Calculated properties

compound  case  method  electron affinity χ [eV]
PbO (lead(II) oxide)  2D slab  LDA  2.3